First-principles data

1. NaMgH3 [Pnma], wavelength: 193, thickness: 2000, diameter: 80, bias: 5, gap: HSE06, bands: semilocal: HSE06, without spin-orbit coupling computed bandgap of the photodiode absorber 4.53 eV
2. HgTe$_3$Zn$_2$ [Imm2], wavelength: 670, thickness: 2500, diameter: 30, bias: 5, gap: HSE06, bands: semilocal, shift: 0.54: HSE06, with r2SCAN's spin-orbit correction and a shift set by hand (remark: with an input set by hand) computed bandgap of the photodiode absorber 1.58 eV